Simulation summary

DD-RSH-CAM gives a Cu dopant on a Zn site in zinc-blende SZn a distance from the Cu atom to its nearest neighbour, S (charge 0) of 2.30 Å, a displacement of the Cu atom from the lattice site (charge 0) of 0.02 Å, a distance from the Cu atom to its nearest neighbour, S (charge -1) of 2.32 Å and a displacement of the Cu atom from the lattice site (charge -1) of 0.01 Å.